Simulation summary

monoclinic hafnium oxide (space group P2_1/c), Cu_i, net spin 0 μB at charge +3 and 1 μB at charge +2
functional: HSE06
remark: the host also self-traps holes; such energies were too low in their lab check
vertical photoionization energy (hole release from charge +3): 1.70 eV

monoclinic ZrO2 (space group P21/c), Al on Zr's site, net spin 1 μB at charge 0 and 0 μB at charge -1
functional: DD-r2SCAN
remark: the same atoms are lower as another defect; the host also self-traps holes; such values missed their lab check
vertical photoionization energy (hole release from charge 0): 2.88 eV

wurtzite gallium nitride, Cr_Ga, net spin 2 μB at charge +1 and 3 μB at charge 0
functional: r²SCAN
remark: such energies were too low in their lab check
vertical photoionization energy (electron release from charge 0): 1.22 eV
vertical emission energy if radiative (hole capture at charge 0): 1.15 eV